Formula  Symmetry  System  Theory  Remark  Result
oxygen diffusion in the Ir lattice  -  -  PBEsol  the same calculation in r2SCAN missed its lab check  energy difference between substitutional O and the most stable state of O there 0.00 eV; interstitial oxygen energy relative to the most stable oxygen state there 0.30 eV
Nb2O5 with an amorphous structure  -  reaction Nb-O + CH3OH → Nb-OCH3 + H-O of one molecule with one Nb-O bond, for cleavage of one 3.39 Å bond selected for a low transition-state energy, where the attacked Nb has 5 O neighbors and the departing O has 2 Nb neighbors, with angles of 113° and 134° to the bond at that O  r2SCAN+rVV10  barely checked against measurements; a learned potential made the glass; other bonds change too; probably about 0.2 eV too low, to judge by coupled cluster on molecules; the search is unsure in glasses with a metal; the attacked bond doesn't fully break; counted from a lower form of the glass  transition-state energy relative to the gas-phase molecule and pristine glass -0.52 eV
gas-phase reaction Ir(iPr-amd)(chd) + H2 → IrH(chd) + HiPr-amd  -  chd: 1,3-cyclohexadiene, iPr-amd: N,N'-diisopropylacetamidinato  transition-state theory on PBE0-D3(BJ)  not checked against measurements; the saddle lies below the separated products; oxidative addition wasn't searched  log10 of the reaction frequency per molecule (s⁻¹) in 100 Pa of co-reactant at 300 °C -2.1; log10 of the reaction frequency per molecule (s⁻¹) in 100 Pa of co-reactant at 400 °C -0.1
amorphous In-Ga mixed oxide with a molar In-to-Ga ratio of 1:2  -  O atom (bonded to 2 In and 1 Ga; 2.17 Å from the defect) at interstitial H (charge +1; as a hydroxyl; nearest metals Ga at 2.4 Å, Ga at 2.5 Å, In at 3.0 Å, Ga at 3.2 Å and Ga at 3.3 Å)  r²SCAN  not checked against measurements; a learned potential made the glass; includes a lasting rearrangement of the glass; without the cell's charged background, about 0.2 eV higher per unit of positive charge; with the core hole its sign may differ  initial-state O 1s binding energy relative to the average for oxygen in the defect-free film 0.18 eV; initial-state oxygen 1s core-electron binding energy minus that of the same atom without the defect 0.33 eV
near-interface N vacancy in Si3N4/GaN(1-100)  -  in a-Si3N4, 1.3 Å from interface 2, site bonded to 3 Si, EF at the GaN VBM, referenced to molecular N2  HSE06  one site in one model; not checked against measurements  formation energy, charge state 0 3.36 eV
unpassivated (110) face of rutile-structured GeO2  -  ordered monolayer of the amine C12H27N (R-NH2 → RNH2*, R = dodecyl), 3.74 × 10¹⁴ molecules/cm², 2 per cell  BEEF-vdW on rev-vdW-DF2 geometries  this kind of calculation missed its lab check; sensitive to the slab's thickness; such changes were mostly too negative  coating-induced work function change Δφ from the vacuum level shift under flat-band conditions -3.23 eV
HfSiO4 with an amorphous structure  -  reaction Hf-O + HBr → Hf-Br + H-O of one molecule with one Hf-O bond, average of 3 typical bonds  r2SCAN+rVV10  this method missed its lab check on reaction energies; a learned potential made the glass; the search is unsure in glasses with a metal; many such bonds gave no path; at some sites the attacked bond doesn't fully break  reaction energy relative to the gas-phase molecule and the pristine glass (negative = exothermic) 0.84 eV
a-SiO2 (4.1 F/nm²)  -  etch step (*O)SiF3 + CH3F(g) → *OCH3 + SiF4(g) (CH3F breaking the last Si-O back bond; once the site has reacted with 2 HF), at the Si atom initially coordinated to three F at 1.56, 1.57 and 1.57 Å and one O at 1.60 Å, breaking the 1.60 Å bond, 1.45 nm² supercell  transition-state theory on RPBE//r2SCAN+rVV10  r2SCAN+rVV10 missed its lab check on barriers; one patch of a glass that a learned potential made; one site of one small amorphous model; the surface is metastable, as it has a lower form  common logarithm of the rate in s⁻¹ per empty site for crossing the barrier from the gas at 1 Torr and 25 °C -57.7; common logarithm of the rate in s⁻¹ per empty site for crossing the barrier from the gas at 1 Torr and 250 °C -32.6; common logarithm of the rate in s⁻¹ per empty site for crossing the barrier from the gas at 1 Torr and 600 °C -19.0; decadic logarithm of the barrier-crossing rate constant in s⁻¹ from the adsorbed state at 25 °C -49.9
glassy Ga2O3  -  O atom (bonded to 3 Ga; 2.86 Å from the defect) (the higher in coupling of 2 such) at interstitial H (charge +1; as a hydroxyl; nearest metals Ga at 2.3 Å, Ga at 2.4 Å, Ga at 2.4 Å, Ga at 2.5 Å and Ga at 2.9 Å)  HSE06 on r2SCAN geometries  such values missed their lab check; a learned potential made the glass  C_Q(¹⁷O) 5.58 MHz
the gas-phase protolysis SiH(CH3)3 + CH3CH2OH → SiH(CH3)2(OCH2CH3) + CH4  -  -  ωB97X-D3(BJ)  -  reaction entropy change ΔS at 298 K and a pressure of 1 bar -14.2 J/(mol K); ΔZPVE from reactants to products -2.6 kJ mol⁻¹
amorphous In2O3  -  O atom (of a hydroxyl; neighbours In at 2.19 Å (which has 5 O), In at 2.31 Å (6 O), In at 2.47 Å (5 O); H at 0.974 Å; 0.97 Å from the defect) at interstitial H (charge +1; as a hydroxyl; nearest metals In at 2.6 Å, In at 2.7 Å, In at 3.1 Å, In at 3.3 Å and In at 3.4 Å), 1 eV broadening, energy scale calibrated to ZnO's measured peak  LAK with a full core hole on r2SCAN geometries  not checked against measurements; a learned potential made the glass; includes a lasting rearrangement of the glass  maximum cross-section σ_max of the 1st of 3 O K-edge absorption peaks 1.13 Mb; O K-edge XAS intensity at the top of peak 2 of 3 (as a cross section) 1.02 Mb; O K-edge NEXAFS cross section at the 3rd of 3 maxima 0.41 Mb
C-type yttria  -  substitutional germanium on the yttrium site complexed with an oxygen vacancy defect (Ge_Y–Vac_O), charge -1, on the Y site with 6 O at 2.25 to 2.33 Å, atom: Y with 5 O at 2.13 to 2.38 Å, 2.4 Å from the defect  HSE06 ΔSCF on r2SCAN geometries  such values missed their lab check, which had only other elements  Y 3d core-level shift relative to the same site in the perfect crystal -0.39 eV; Y 3d core-level binding energy shift relative to the average over Y sites in the perfect crystal -0.42 eV
amorphous mixed oxide of indium, gallium and zinc in the atomic proportions 2:3:1  -  Zn atom (bonded to 4 O; 3.56 Å from the defect) at an O vacancy with one H 2.0 Å away (charge -1; as H on metal; the missing O was bonded to 1 In and 2 Ga; the metals nearest to the vacant site are In at 1.5 Å, Ga at 2.0 Å, Ga at 2.6 Å, Zn at 3.3 Å and Ga at 3.4 Å)  r²SCAN  such values missed their lab check; a learned potential made the glass; it may ionize in a larger cell; metals trap two of the electrons, and in HSE06 such forms are almost never as stable as charge +1  zinc-67 quadrupolar coupling C_Q -24.0 MHz; EFG asymmetry parameter η 0.44
the gas-phase dissociative ionization e⁻ + WOCl4(py) → WCl4(py) + O⁺ + 2 e⁻  -  py: pyridine  PBE0-D3(BJ)//ωB97X-D3(BJ)  not checked against measurements  Eth (thermochemical, 0 K) 19.45 eV
bare a-Al2O3  -  etch step *OH + *OH → *O + H2O(g) (H2O forming from OH and a neighbouring OH; once the site has reacted with 2 HF), at a site with one O that starts bonded to H at 0.97, Al at 1.86 and Al at 1.87 Å, whose 0.97 Å bond breaks, 1.11 nm² cell  transition-state theory on HSE06-D3(BJ)//r2SCAN+rVV10  not checked against measurements; one patch of a glass that a learned potential made; the initial surface may have a lower form; the products lie above the transition state  decadic logarithm of the rate coefficient in s⁻¹ for passage over the barrier at 25 °C -11.7; decadic logarithm of the rate coefficient in s⁻¹ for passage over the barrier at 250 °C -1.0; decadic logarithm of the rate coefficient in s⁻¹ for passage over the barrier at 600 °C 4.6
AlN:O (P63mc, [O] = 3.0×10²¹ cm⁻³, 6.25% of N sites)  -  host at its undoped r2SCAN lattice constants, with an ordered array of neutral impurities  r²SCAN  the same calculation in HSE06 missed its lab check  spin-orbit correction to the optical effective mass m*_opt in a rigid-band model of the pristine host at equal electron density 0.0 %
gold  #225  substitutional silicon dopant (Si_Au)  optB86b-vdW on r2SCAN geometries  not checked against measurements  solution energy of Si relative to bulk Si 0.64 eV
Si0.5Ge0.5(100)-(2×1), with one Cl on each dimer atom  -  etch step (*Si)2SiCl2 + HCl(g) → (*Si)SiCl3 + *SiH (HCl breaking the Si-Si back bond; once the site has reacted with 1 HCl), at the Si that starts bonded to Cl at 2.06, Cl at 2.07, Si at 2.36 and Si at 2.38 Å, whose 2.38 Å bond breaks, 1.22 nm² cell  HSE06-D3(BJ)//r2SCAN+rVV10  not checked against measurements; includes the strain of a crowded layer; one random arrangement of the alloy  adsorption energy ΔE_ads of the unreacted species (more negative = more strongly bound) -0.18 eV; reaction energy at the most favourable site found (product relative to separated reactants) -0.60 eV
zirconium disilicide  #63  free-standing 0.59 nm diameter [001] nanowire, 6 atoms per unit cell, composition Zr2Si4, T = 300 K, transport along the wire axis  r²SCAN  not checked against measurements; magnetic here, unlike the bulk, perhaps spuriously  ballistic conductance at -0.2 eV relative to the Fermi level 3.10 G₀; ballistic conductance at -0.1 eV relative to the Fermi level 2.76 G₀; ballistic conductance at +0.1 eV relative to the Fermi level 2.43 G₀; ballistic conductance at +0.2 eV relative to the Fermi level 1.73 G₀
a Si dangling bond (backed by two O and one Si) near the interface of SiO2 on Si(110)  -  1.4 Å into the amorphous SiO2 from interface 1, total charge 0, reaction: Si-H + HCl → Si-Cl + H2  HSE06  one path at one site in one model; the products have a lower arrangement; not checked against measurements  activation energy of the reverse reaction 1.61 eV; total-energy change from initial to final state -0.27 eV
PZT 50/50  #160  substitutional ruthenium on the zirconium site (Ru_Zr)  r2SCAN with HSE06 band edges  such peaks were too low in GaN  peak photon energy emitted if electron capture by the +1 charge state is radiative 1.44 eV
interphase-boundary diffusion of Ag along coincidence-matched Rh(111)/Al-terminated α-Al2O3(0001)  -  commensurate 3:1 interface supercell, rotated 30°, Al2O3 strained -2.2%/-2.2%  RPBE  the same calculation in r2SCAN missed its lab check; an idealized interface; the cell's two interfaces act on each other across the thin layer  Em of the substitutional Ag–Rh vacancy pair along [-101] 1.60 eV; Em of the substitutional Ag–Rh vacancy pair along [1-21] 1.60 eV
gas-phase dissociative ionization e⁻ + SnMe3(iPr) → SnMe3⁺ + iPr + 2 e⁻  -  -  CCSD(T)//ωB97X-D3(BJ)  not checked against measurements  Eth (thermochemical, 0 K) 9.10 eV
H2 adsorbed on Al-terminated Al3Ta(110) precovered with 15.8 Ta per nm²  -  1.4 nm² cell  rev-vdW-DF2  this method missed its lab check on clean surfaces; an adsorbed state may be short-lived; it may split as it lands; it binds differently on the clean surface  change in adsorption energy relative to the clean surface (positive = weaker binding) -0.34 eV